{"compound": "single interstitial Ge atom in a-W4N", "system": "relaxed from the largest voids, site-averaged", "method": "PBEsol on r²SCAN geometries", "remark": "not checked against measurements; a learned potential made the glass", "solution energy (against bulk Ge) [eV]": 0.32}
{"compound": "Ti2AlC", "space_group": "P63/mmc", "system": "F trapped at a vacancy of Al, F next to 3 Ti, including the vacancy's formation, F taken from HF with release of H2, removed Al referred to the pure element", "method": "r²SCAN+rVV10 on rescaled r²SCAN geometries", "remark": "not checked against measurements", "solution energy (without zero-point energy) [eV]": 0.87, "solution energy (with zero-point energy from r2SCAN) [eV]": 0.81}
{"compound": "tetragonal iridium(IV) oxide (IrO2)", "space_group": "P42/mnm", "system": "interstitial Rh atom", "method": "RPBE on r²SCAN geometries", "remark": "not checked against measurements", "solution energy (against bulk Rh) [eV]": 4.98}
{"compound": "cubic cobalt disilicide (CoSi2)", "space_group": "Fm-3m", "system": "V_Si–O complex, O coordinated by 1 Si and 2 Co, vacancy formation energy included, O referenced to O2 gas and removed Si to elemental Si", "method": "RPBE on rescaled r²SCAN geometries", "remark": "not checked against measurements", "solution energy (without zero-point energy) [eV]": 0.94, "solution energy (with zero-point energy from r2SCAN) [eV]": 0.98}
{"compound": "single interstitial Bi atom in a-Hf41Si11N48", "system": "relaxed from the largest voids, site-averaged", "method": "PBEsol on r²SCAN geometries", "remark": "not checked against measurements; a learned potential made the glass", "solution energy (against bulk Bi) [eV]": 1.60}
{"compound": "cubic ruthenium monosilicide (RuSi)", "space_group": "Pm-3m", "system": "Cd-for-Si substitution, chemical potentials bounded by the elemental phases or spontaneous vacancy formation, competing compounds not considered", "method": "RPBE on r²SCAN geometries", "remark": "not checked against measurements; may not be converged with the cell's size", "solution energy (Ru-rich, Cd from bulk Cd) [eV]": 1.69, "solution energy (Si-rich, Cd from bulk Cd) [eV]": 2.16}
{"compound": "orthorhombic zirconium disilicide (ZrSi2)", "space_group": "Cmcm", "system": "Ca-for-Zr substitution, chemical potentials bounded by the elemental phases or spontaneous vacancy formation, competing compounds not considered", "method": "DFT (r2SCAN)", "remark": "not checked against measurements", "solution energy (Zr-rich, Ca from bulk Ca) [eV]": 1.33, "solution energy (Si-rich, Ca from bulk Ca) [eV]": -0.26}
{"compound": "hexagonal vanadium aluminium carbide (V2AlC)", "space_group": "P63/mmc", "system": "Cd-for-Al substitution", "method": "DFT (r2SCAN)", "remark": "not checked against measurements", "solution energy (against bulk Cd and bulk Al) [eV]": 1.30}